DFT results

orthorhombic Bi2TeO6 (No. 64), at 3 GPa by r2SCAN meta-GGA => cell volume per atom 13.1 Å^3/atom
orthorhombic MgIr2Sn2 (No. 59) by r2SCAN meta-GGA => near-Fermi-level density of states (DOS, window half-width ≈ 0.2 eV) 0.383 states/eV per atom, G_Hill 59.11 GPa, modulus of elasticity (Hill average) 155.6 GPa, relative total energy (P-3m1 phase taken as zero) -22.58 meV/atom, Poisson's ratio (Voigt–Reuss–Hill average) 0.316, polycrystalline P-wave velocity 4.387 km/s
hexagonal YRh2Zn3 (No. 191) by r2SCAN+rVV10 => cell volume per atom 16.3 Å^3/atom
NbNi2Fe (P4/mmm) by PBEsol+DMFT => largest paramagnetic-state d-shell local moment at long times 1.781 μ_B, maximum equal-time d-shell moment 2.282 μ_B, quasiparticle mass enhancement factor m*/mb 2.829
orthorhombic Ca3PSb (No. 59), on the lattice of Sr3PSb by DFT (PBEsol) => calculated minimum direct band gap 0.856 eV
orthorhombic CsCoS2 (No. 71) by WC => calculated band-gap energy 0.00 eV
tetragonal Cu2STe (No. 122) by MACE-MPA-0 (machine-learned potential) => elastic constant C44 16.90 GPa, Poisson's ratio (Voigt–Reuss–Hill average) 0.420, polycrystalline P-wave velocity 3.619 km/s, polycrystalline transverse sound velocity 1.347 km/s, θD^el 163.9 K
In3Ga4P4As3 (R3m), -4.5% biaxial strain in the (0001) plane, other dimensions held by r2SCAN meta-GGA => E_strained − E_unstrained 58.51 meV/atom, mean in-plane stress (negative in compression) -9.617 GPa